Computed values

With r2SCAN+rVV10, we obtain for PrCoSi in P4/nmm a net magnetisation without the 4f contribution of 0.00 μB per formula unit.